Task: estimate the rev-vdW-DF2 result for Ru(EtCp)2 adsorbed on bare NiSi(010), in the setting Pnma, whose b is the shortest axis (coverage 0.44 per nm², intact) (remark: partly dissociated, with a bond stretched by over 18%; the thin slab distorts; the surface is metastable, as it has a lower form).
Answer: minimum Ru-Si distance between adsorbate Ru and surface Si 2.35 Å